We ran r2SCAN on orthorhombic LiGaSi2O6 in No. 41 and found that its mass per unit volume is 2.92 g/cm3, its formation energy ΔE_cp relative to the most competing phases is 27 meV/atom and its cohesive energy E_c is 5.78 eV atom⁻¹.
We ran r2SCAN on orthorhombic Sr2PtH6 in No. 64 and found that its E_f is -0.7 eV atom⁻¹.
We ran HSE06 on rhombohedral SrMg(CO3)2 in No. 155 and found that its E_f is -2.2 eV atom⁻¹.
We ran r2SCAN on cubic perovskite caesium cadmium fluoride in No. 221 and found that its magnetic moment is 0.0 μB per atom.